{"formula": "PtZn3", "sg": "Pm-3m", "case": "Mn substituting for Pt, 1 in 8", "xc": "PBEsol", "energy of substitution [eV]": 1.5}
{"formula": "Cu₂HgS₄Si", "sg": "Pmn2₁", "case": "Au-for-Si substitution (AuSi), on 1 of 4 sublattice sites", "xc": "r²SCAN", "lattice constant a [angstrom]": 7.619, "unit-cell parameter b [angstrom]": 6.491, "unit-cell edge length c [angstrom]": 6.337, "average of the 4 shortest interatomic distances from the doping site [angstrom]": 2.411, "relative change in mean atomic volume [%]": 1.956}
{"formula": "(001) Hf₂Ir surface", "sg": "I4/mmm", "case": "20.8 Å thick film", "xc": "LDA", "mean density of states in a window of roughly ±0.2 eV centred on EF [states/eV per atom]": 0.800}
{"formula": "Ni₄Sb₄TiZr₂", "sg": "I-42m", "case": "Bi-for-Sb substitution (BiSb) (site 1 of 2), on 1 of 12 sublattice sites", "xc": "LDA", "remark": "doubtful: it includes the strain energy of another functional's geometry", "energy of substitution [eV]": 0.7}
{"formula": "AuCaInMg", "case": "(110) film, around 12 Å in thickness, indices relative to the ordered structure's axes, outermost In exchanged for Zn", "xc": "HSE06", "work function Φ [eV]": 3.7}
{"formula": "RhPt2Zn", "sg": "I4/mmm", "case": "(100) surface, 7.7 Å film", "xc": "WC", "net magnetic moment μ [Bohr magnetons per atom]": 0.0}
{"formula": "Fe2Co3", "case": "(0001) film, about 10 Å thick ({111} on the underlying cubic axes), with Mn for the outermost Fe", "xc": "LDA", "net magnetic moment μ [Bohr magnetons per atom]": 0.3}
{"formula": "Au₈Nb₃Ta", "sg": "Immm", "xc": "PBEsol", "bulk modulus [GPa]": 210}
{"formula": "(100) HgNa₂Se₄Sn surface", "sg": "I-4", "case": "6.7 Å thick film", "xc": "r²SCAN", "EA [eV]": 3.7}
{"formula": "(010) NiPdTe surface", "sg": "Pnma", "case": "7.5 Å thick film", "xc": "PBEsol", "work function Φ [eV]": 4.7}
{"formula": "MgSc3Ru2", "sg": "P4/mmm", "case": "(110) surface, 6.8 Å film", "xc": "r2SCAN+D3(BJ)-ATM", "specific surface energy [J m⁻²]": 1.9}
{"formula": "PtRu₃", "sg": "P6₃/mmc", "xc": "PBEsol", "lattice constant a [angstrom]": 5.422, "unit-cell edge length c [angstrom]": 4.308}
{"formula": "Ag₂Cu₂O₆Te", "case": "(010) film, ≈9-Å-thick layer, indices in the ordered crystal's lattice basis", "xc": "HSE06", "remark": "not the ground state", "maximum local spin moment [μB]": 0.738}
{"formula": "(100) FeGe₂RuSr surface", "sg": "I-4m2", "case": "8.2 Å thick film", "xc": "HSE06", "mean density of states in a window of roughly ±0.2 eV centred on EF [states/eV per atom]": 0.343, "spin polarization ratio near the Fermi energy [%]": 4.43, "maximum local spin moment [μB]": 3.016}
{"formula": "AgF₆K", "sg": "R-3m", "case": "Cd-for-Ag substitution (CdAg), on 1 of 4 sublattice sites", "xc": "PBEsol", "remark": "doubtful: two programs disagree under PBEsol", "energy of substitution [eV]": 0.4}
{"formula": "(100) MnS₃Zr surface", "sg": "P2₁/m", "case": "13.9 Å thick film", "xc": "HLE17", "net magnetic moment μ [Bohr magnetons per atom]": 1.0}
{"formula": "MnPd₉Sc₂", "sg": "P4/mmm", "case": "neutral interstitial O atom (Oᵢ), cell size N_atoms = 24", "xc": "PBEsol+DMFT", "highest long-lived on-site d-electron moment in the paramagnetic (PM) phase [μB]": 4.017, "highest instantaneous on-site magnetic moment of the d electrons [μB]": 4.092}
{"formula": "Ag3VSe4", "sg": "P-43m", "case": "neutral Ag interstitial, 32-atom cell", "xc": "r²SCAN", "net spin magnetisation per cell [μB]": 1, "maximum local spin moment [μB]": 0.479}
{"formula": "Y4InS3", "sg": "I4/mmm", "xc": "r²SCAN", "calculated band gap Eg [eV]": 0.0}
{"formula": "ilmenite NiTiO3", "sg": "R-3", "case": "Mo substituting for Ni, 1 in 8", "xc": "HSE06", "remark": "not the ground state; doubtful: the result may have an error that comes from the set-up or the analysis", "maximum local spin moment [μB]": 1.896}
{"formula": "lautite (AsCuS)", "case": "Br-for-S substitution (BrS), on 1 of 8 sublattice sites", "xc": "r2SCAN-L", "mean density of states in a window of roughly ±0.4 eV centred on EF [states/eV per atom]": 0.194}
{"formula": "Ni₉TiZr₂", "sg": "P4/mmm", "xc": "TM", "remark": "doubtful: the average over energy may be far from the value at the Fermi level itself, and can even change the other way", "mean density of states in a window of roughly ±0.4 eV centred on EF [states/eV per atom]": 0.840}
{"formula": "NbSe₅Te₃W₃", "sg": "Cm", "xc": "r2SCAN+SOC", "mean density of states in a window of roughly ±0.4 eV centred on EF [states/eV per atom]": 0.358}
{"formula": "GdMg₃", "sg": "Fm-3m", "xc": "TASK", "remark": "not the ground state", "net magnetic moment μ [Bohr magnetons per atom]": 1.9}